First-principles data

a-InGaO (In:Ga = 3:1), In atom (bonded to 6 O; 3.73 Å from the defect) at an O vacancy holding one H (charge -1; as H on metal; the missing O was bonded to 2 In and 2 Ga; nearest metals Ga at 2.0 Å, In at 2.2 Å, In at 2.4 Å, Ga at 2.5 Å and Ga at 3.3 Å) by HSE06 on r²SCAN geometries (remark: such values missed their lab check, which had only other elements; a learned potential made the glass; it may ionize in a larger cell; metals trap two of the electrons, and in HSE06 such forms are almost never as stable as charge +1; includes a lasting rearrangement of the glass) => indium-115 quadrupolar coupling C_Q -103 MHz
an adlayer of NH3 on W(110), 1.14 nm² cell by rev-vdW-DF2 (remark: at best metastable in rev-vdW-DF2; the program warned about an electronic state) => Φ(θ = 8.8 nm⁻²) 2.43 eV, average Bader charge per adsorbate at a coverage of 8.8 nm⁻² -0.12 e
HfO2 (Pca21), S migration by the interstitial mechanism, path: the lowest for long-range travel along one line, charge -2 by DFT (r2SCAN) (remark: a rival form or path lies close; it may have changed its form; not checked against measurements) => migration energy at -2% biaxial strain in the (001) plane 0.751 eV
amorphous SiCN:H with a hydrogen content of 39 at.% (simulation cell Si36N22C28H54), reaction Si-N + H2 → Si-H + H-N of one molecule with one Si-N bond, one 1.79 Å Si-N bond singled out for a low TS, attacked Si center bearing 1 N and 3 C, outgoing N attached to 3 Si with its other bonds 106° and 115° from the one that breaks by PBE0-D3(BJ) on r²SCAN+rVV10 geometries (remark: barely checked against measurements; the glass is a bond-switching model; other bonds change too; probably about 0.2 eV too low, to judge by coupled cluster on molecules; the highest of 2 saddles) => ΔE‡ (relative to the separated gas molecule and glass) 1.54 eV, reaction barrier measured from the molecule's most stable state beside the bond 1.67 eV
amorphous In-Ga-Zn oxide (In:Ga:Zn = 2:1:1), O atom (bonded to 2 In, 1 Ga and 1 Zn; 3.06 Å from the defect) at interstitial H (charge -1; as H on metal; nearest metals Zn at 1.5 Å, Ga at 2.1 Å, In at 2.6 Å, In at 3.2 Å and Ga at 3.5 Å) by DFT (r2SCAN) (remark: such values missed their lab check; a learned potential made the glass; usually not the lowest form at this charge) => NQCC C_Q for ¹⁷O -2.41 MHz, quadrupolar asymmetry parameter η_Q 0.40
amorphous 1:2:1 indium-gallium-zinc oxide, In atom (bonded to 6 O; 3.58 Å from the defect) at an O vacancy holding two H (charge 0; as two H on metals; the missing O was bonded to 1 Ga and 3 Zn; nearest metals Zn at 1.7 Å, Zn at 1.9 Å, Zn at 1.9 Å, Ga at 2.4 Å and In at 3.5 Å) by DFT (r2SCAN) (remark: such values missed their lab check, which had only other elements; a learned potential made the glass; includes a lasting rearrangement of the glass; the sign means little, as η is near 1) => indium-115 quadrupolar coupling C_Q 204 MHz, quadrupolar asymmetry parameter η_Q 0.90
SiC (P63mc), (0001) cleavage through a layer of interstitial H, 4H polytype, 24.4 H per nm² or 2 per primitive cell of the plane, neutral cell, cut between atomic planes 1.89 Å apart, with Si outermost on one side and C on the other, with H on the relaxed surface after cleaving by DFT (r2SCAN) (remark: may depend on the slab's thickness; may be a surface state) => depth of the highest filled level below the vacuum level (of the face with H, on the side cut with Si outermost) 6.22 eV, depth of the highest filled level below the vacuum level (of the face with H, on the side cut with C outermost) 3.76 eV
a-SiO2 with a surface OH coverage of 4.1 per nm², reaction O-H* + CoCp2 → O-Co(C5H5)* + CpH (CoCp2 = bis(cyclopentadienyl)cobalt) at a full inhibitor layer of acetic acid (bound by AcOH + OH* → C2H3O2* + H2O; 3.4 per nm²), simulation cell cross-section 1.45 nm² by r²SCAN+rVV10 (remark: not checked against measurements; one patch of a glass that a learned potential made; the slab has a lower form) => final-state energy with products adsorbed, relative to reactants at infinite separation 0.62 eV, overall energy change of reaction from isolated reactants to isolated products 0.97 eV